DFT results

Compound; Symmetry; System; Functional; Remark; Result; expt.
NbWSe3Te; Pm; P substituting for Se (site 4 of 6), 16.7% P; r²SCAN+rVV10; -; density of states within about 0.4 eV of the Fermi level 0.388 states/eV per atom; -
ordered Hf0.5Ti0.5N; P-3m1; (10-10) facet, 7.9 Å thick film; RPBE; -; calculated band gap 0.00 eV; -
GeTiO3; R-3; isolated sheet, 2-layer stack; LDA; -; calculated band gap 1.37 eV; -
ZnGeCSe; R3m; (11-20) surface, 7.1 Å film; PET-OMAD-S (machine-learned potential); -; surface energy 0.67 J/m²; -
ordered AlP0.5As0.5; R3m; (11-20) facet, 3.9 Å thick film; HSE06; -; ionization potential 6.31 eV; -
CsBrF6; R-3; -; PET-MAD-S 1.6 (machine-learned potential); -; formation energy -1.64 eV per atom; -
YCl3 (yttrium chloride); Pm-3m; -; r²SCAN; -; "lattice constant a 5.261 Å; density 2.227 g/cm³; mean distance to the nearest neighbour 2.630 Å; mean distance from Y to its 6 nearest neighbours 2.630 Å"; YCl3 (monoclinic, C2/m): density = 2.61 g/cm³ (298 K, X-ray density)
ordered W0.5Mo0.5O3; Amm2; -; PBE; doubtful: it includes the strain energy of another functional's geometry; formation energy -1.98 eV per atom; -
Li4MgHg2Ge; R3m; (11-20) facet, 4.6 Å thick film; vdW-DF; -; calculated band gap 0.00 eV; -
TiSn2S4Se2; P-3m1; neutral S vacancy (V_S) (next to 3 Sn), 36-site supercell, all Δμ = 0 relative to the elemental phases; PBE+D3(BJ); -; formation energy 1.98 eV; -
In; P63/mmc; (10-10) surface, 5.7 Å film; PBEsol; -; "mean distance to the nearest neighbour 3.206 Å; distance between the film's outermost nuclei 3.996 Å; shortest distance between two atoms 3.197 Å"; -
YAl2N3; Cmc2_1; (110) facet, 10.0 Å thick film; rev-vdW-DF2; -; electron affinity 2.20 eV; -